Calculated properties

Compound  Space group  Case  Method  Remark  Result
cubic boron monophosphide  No. 216  (100) cleavage, split across an interplanar gap of 1.13 Å, exposing phosphorus on one face and boron on the opposite face  r2SCAN  not checked against measurements  ideal cleavage strength (rigid separation) 71.5 GPa; separation δ at maximum traction 0.6 Å
PbSe  Fm-3m  cleavage on the (111) plane, cut between atomic planes 1.78 Å apart, with Se outermost on one side and Pb on the other  r2SCAN+rVV10 on r2SCAN geometries  not checked against measurements  critical stress σc for rigid cleavage, estimated at the r²SCAN peak-stress opening 14.1 GPa